With r²SCAN, we obtain for In3B2As4Sb in R3m (remark: doubtful) a mean density of states in a window of roughly ±0.2 eV centred on E_F of 0.037 states/eV per atom.

With r²SCAN, we obtain for Cr5Al in P4/mmm (remark: doubtful) a mean density of states in a window of roughly ±0.2 eV centred on E_F of 0.130 states/eV per atom, a spin polarisation in the vicinity of the Fermi level of -62.02 % and a largest on-site spin moment of 2.659 μB.